SnCdSe$_2$ (Pmmn, #59); r²SCAN+rVV10; mean atomic volume: 28.5 Å^3/atom
ordered AlP$_{0.25}$As$_{0.75}$ (R3m, #160), pressure: 2 GPa; PET-OMAD-S (machine-learned potential); mean atomic volume: 21.7 Å^3/atom